First-principles data

TM gives V_C⁰ (site 3 of 3) in HfTi5C3N3 (P4mm) (48 atoms per supercell, pure elements as reference) (remark: doubtful: it includes the strain energy of another functional's geometry) an energy of formation of 1.1 eV.
AM05 predicts that scheelite-type ZrGeO4 has a calculated widest gap in the density of states around EF of 3.833 eV and a calculated highest occupied to lowest unoccupied eigenvalue gap of 3.833 eV.
HSE gives Al5PAsSb3 (R3m) a calculated band gap Eg of 1.0 eV.
r²SCAN gives V_Hf⁰ in Hf2ZrFe9 (R-3m) (36-atom simulation cell) a DOS within ~0.4 eV of EF of 0.623 states/eV per atom, a DOS spin polarization near EF of -20.12 %, a net spin magnetic moment per cell of 53.41 μ_B and a maximum atom-resolved spin moment of 2.446 μ_B.
MACE-MPA-0 (machine-learned potential) gives SnCoGe (F-43m) a ΔHf of -0.1 eV atom⁻¹.
GGA-PBEsol gives Sn_In (site 4 of 4) in In6NP5 (Pmm2) (1 of 12 replaced) (remark: doubtful) a substitution energy E_sub of 0.5 eV.
GGA-PBEsol predicts that V_Ni⁰ in CoNiW2P4 (P-3m1) (32-atom simulation cell) has a DOS within ~0.4 eV of EF of 0.353 states/eV per atom.
r²SCAN gives VRu2Si (P42/mmc) a ΔHf of -0.6 eV atom⁻¹.
HSE predicts that In_Ga in NiGaAlO4 (Imma) (1 of 4 replaced) (remark: not the ground state) has a calculated widest gap in the density of states around EF of 3.318 eV, a calculated highest occupied to lowest unoccupied eigenvalue gap of 3.318 eV, a net spin magnetic moment per cell of 8 μ_B and a maximum atom-resolved spin moment of 1.720 μ_B.
GGA-PBEsol predicts that BaPtTe (11-20) (P63/mmc) (slab thickness = 6.9 Å) has a surface energy of 0.7 J m⁻².
AM05 gives ZrTiZnGa (F222) a DOS within ~0.4 eV of EF of 0.754 states/eV per atom.
GGA-PBEsol predicts that the (101) surface of SmCo2Si2 (I4/mmm) (10.8 Å film) has a calculated band gap Eg of 0.0 eV.
GGA-PBEsol predicts that MgO2 (110) (Pa-3) (slab thickness = 5.1 Å) has an ionization energy of 4.7 eV.
SCAN+rVV10 gives La_Ga⁰ (site 1 of 4) in La2Au3Ga5 (P-4m2) (30-atom simulation cell) a DOS within ~0.4 eV of EF of 0.424 states/eV per atom.
r2SCAN-L predicts that V_Cr⁰ (site 1 of 4) in Ta3Cr8Ga (P3m1) (36-atom simulation cell) has a DOS within ~0.4 eV of EF of 0.867 states/eV per atom.
SCAN+rVV10 predicts that Tl2VCl3F3 (Fmm2) has a calculated band gap Eg of 0.8 eV.